Computed values

## ScIn$_3$AlN$_5$(100) surface [Imm2], thickness t = 6.9 Å
DFT (r2SCAN) results
ionization potential: 5.03 eV

## Rb$_2$NiBr$_4$Cl$_2$(101) surface [I4/mmm], thickness t = 11.6 Å
DFT (PBEsol) results
ionization potential: 5.75 eV

## GeP [R3m], free-standing 2D crystal, 1 ML
PBEsol+D3 results
ionization potential: 5.81 eV

## Hf3ZrS2Se6, sheet
DFT (LDA) results
ionization potential: 5.94 eV

## Ca2Cr3O8 [C2/m], (110) surface, 10.2 Å film
DFT (r2SCAN) results
ionization potential: 4.67 eV

## In$_2$STe$_2$(100) surface [Imm2], thickness t = 8.7 Å
r²SCAN+D4 results
ionization potential: 5.70 eV

## PbSnTe2 [R-3m], (11-20) surface, 9.0 Å film
SCAN results
ionization potential: 4.65 eV

## Rb$_2$AgAuH$_6$(100) surface [I4/mmm], thickness t = 5.8 Å
WC results
ionization potential: 4.93 eV

## PdSeO$_3$, neutral palladium antisite on the selenium site (Pd$_{Se}$) in a sheet, 40-atom simulation cell
DFT (PBEsol) results
remark: doubtful
ionization potential: 5.24 eV

## AgGaP$_2$S$_6$ [C2], free-standing 2D crystal, 1 ML
r²SCAN+D3(BJ) results
ionization potential: 6.04 eV

## GaBNP, free-standing 2D crystal
HISS results
ionization potential: 6.17 eV

## HfZrSnS$_6$ [R3], free-standing 2D crystal, 1 ML
r²SCAN+D3(BJ)+SOC results
ionization potential: 6.90 eV

## Mg$_2$BN$_2$Br, film with its surfaces parallel to the (010) planes, ~10 Å thick, outermost B replaced by P
WC results
ionization potential: 4.74 eV

## Ge4SSe2Te, sheet
SG4 results
ionization potential: 4.18 eV

## alpha-quartz SiO2 [P3221], (0001) surface, 9.1 Å film
DFT (LDA) results
ionization potential: 8.38 eV
measured: SiO2 (amorphous): ionisation energy 9.4 eV

## NaLiTe [P4/nmm], (100) surface, 9.0 Å film
rMS-RPBEl results
ionization potential: 4.47 eV